Compound; Symmetry; System; Functional; Result
U2W; I4/mmm, no. 139; -; PBEsol+D3(BJ); calculated band gap 0.0 eV
VRhAs; Pnma, no. 62; (1 0 0) facet, 9.1 Å thick film; DFT (PBEsol); magnetic moment 0.0 μB/atom
KHSe3; P-1; (100) surface, 6.3 Å film; hybrid DFT (HSE06); ionization potential 5.1 eV
Mg2Sn3O8; C2/m, no. 12; -; BLYP; electron effective mass 0.31 m_e